formula, symmetry, method, formation energy [eV/atom]
Ge4 La3 Ni4, "Immm, #71", r2SCAN, -0.74